With r2SCAN+rVV10, we obtain for BiGeTe3 (R-3, rhombohedral) a density ρ of 6.51 g cm⁻³, an energy relative to competing phases of -30 meV atom⁻¹ and a cohesive energy of 3.02 eV per atom.
With DFT (r2SCAN), we obtain for Ho2NaTe3 (P3m1, trigonal) a density ρ of 6.73 g cm⁻³, an energy relative to competing phases of 11 meV atom⁻¹ and a N(E_F) of 0.29 per eV per atom.
With DFT (r2SCAN), we obtain for ILa2Ni2 (P-6m2, hexagonal) a density ρ of 6.64 g cm⁻³, an energy relative to competing phases of 7 meV atom⁻¹, a cohesive energy of 4.46 eV per atom and a N(E_F) of 0.89 per eV per atom.
Calculations on AlTb3 (P63/mmc, hexagonal) with DFT (r2SCAN) yield a density ρ of 7.76 g cm⁻³ and a N(E_F) of 0.99 per eV per atom.
Calculations on Au2Na3 (P42/mnm, tetragonal) with DFT (r2SCAN) yield a density ρ of 6.61 g cm⁻³, an energy relative to competing phases of 29 meV atom⁻¹, a cohesive energy of 2.31 eV per atom and a N(E_F) of 0.25 per eV per atom.
With DFT (r2SCAN), we obtain for Ca2MoO18Sr4V5 (P4/mmm, tetragonal) a density ρ of 5.20 g cm⁻³, an energy relative to competing phases of 24 meV atom⁻¹, a cohesive energy of 6.01 eV per atom and a N(E_F) of 0.25 per eV per atom.
Calculations on As4Sc5Se (Immm, orthorhombic) with DFT (r2SCAN) yield a density ρ of 4.89 g cm⁻³, an energy relative to competing phases of 3 meV atom⁻¹, a cohesive energy of 5.10 eV per atom and a N(E_F) of 0.20 per eV per atom.
With DFT (r2SCAN), we obtain for LiMgB3C3 (P6322) a density ρ of 2.37 g cm⁻³, an energy relative to competing phases of 33 meV atom⁻¹ and a cohesive energy of 5.86 eV per atom.
With DFT (r2SCAN), we obtain for CaHgO6Ti2 (P42212, tetragonal) a density ρ of 6.34 g cm⁻³, an energy relative to competing phases of 31 meV atom⁻¹ and a cohesive energy of 5.67 eV per atom.
With DFT (PBEsol), we obtain for Y3AlB (Pm-3m) a density ρ of 4.16 g cm⁻³, an energy relative to competing phases of 211 meV atom⁻¹ and a N(E_F) of 1.18 per eV per atom.
With r2SCAN+D4, we obtain for Li2Ag4Te3 (P-3m1) a density ρ of 6.34 g cm⁻³ and an energy relative to competing phases of 40 meV atom⁻¹.
Calculations on AlGeSe (R-3m, rhombohedral) with r2SCAN+rVV10 yield a density ρ of 4.10 g cm⁻³, an energy relative to competing phases of 11 meV atom⁻¹ and a cohesive energy of 4.08 eV per atom.